First-principles data

HSE06 gives the Co<sub>4</sub>CuGa<sub>5</sub> (110) surface (space group P4/mmm, no. 123) (film 6.0 angstroms in thickness) an electronic density of states near the Fermi level (within about 0.2 eV) of 0.170 states/eV per atom, a spin polarization around the Fermi energy of 26.18 % and a largest atomic spin magnetic moment of 1.876 μ_B.